DFT results

Compound, System, Method, Remark, Smallest Mo-Mo separation across the vacancy [Å]
Mo vacancy in a stack of amorphous Al2O3 between Mo(110) electrodes, "N = 8.9×10¹³ cm⁻², inside the electrode at 4.4 Å from interface 1, first shell of 14 Mo", DFT-r2SCAN, one site in one model, 2.63